{"formula": "NbMoN2", "sg": "P3m1", "xc": "DFT-PBEsol", "calculated energy band gap [eV]": 0.00}
{"formula": "Ba₂HfZrO₆", "sg": "Fm-3m, cubic", "case": "under an applied pressure of 6 GPa", "xc": "HSE06@PBE", "calculated energy band gap [eV]": 5.21}
{"formula": "Ag3Cu3AlSn", "sg": "Pm", "case": "+1.2% biaxial strain in the (001) plane", "xc": "DFT-PBE", "calculated energy band gap [eV]": 0.00}
{"formula": "SnGeO₄", "sg": "Cmmm, orthorhombic", "case": "+3.6% [001]/[010] shear strain", "xc": "HSE06@PBE", "calculated energy band gap [eV]": 2.76}